formula & method & remark & result \\
\hline
gaseous Ru(NH2)Cl3 & r²SCAN-D4//ωB97X-D3(BJ) & - & energy of the triplet relative to the singlet 10.4 kJ/mol \\
gaseous RuCl3F & PW6B95-D3(BJ)//ωB97X-D3(BJ) & a ground state's spin is unsure & energy of the triplet relative to the singlet 15.2 kJ/mol; energy of the quintet relative to the singlet 10.2 kJ/mol \\
gaseous Ni(CH2CHCH2)(CH3CH2O) & r²SCAN-D4//ωB97X-D3(BJ) & - & energy of the triplet relative to the singlet 62.2 kJ/mol \\
gaseous Ir(N(CH3)2)Cl2 & PBE0-D3(BJ)//ωB97X-D3(BJ) & strong spin-orbit coupling is left out & energy of the triplet relative to the singlet 25.3 kJ/mol \\